Simulation summary

When Ga5N3As2 [R3m] (+1% biaxial strain in the (10-10) plane) is calculated with DFT (PBEsol), the energy relative to the unstrained cell is 2.187 meV/atom and the mean in-plane stress, positive in tension is 2.279 GPa.
We ran TPSS on tetragonal AlCuGa [P4/nmm] and found that its energy of formation is -0.09 eV/atom.